Computed values

DFT-r2SCAN predicts that C at the Cu Σ3 (111)[1-10] symmetric tilt GB (fcc) (solute swapped for a Cu atom 0.9 Å from the plane of the boundary, one per 0.66 nm² of boundary area) (remark: this method missed its lab check; the solute relaxes over 1 Å off that site) has a segregation energy relative to an interstitial site in bulk Cu (negative = favorable segregation) of 1.01 eV.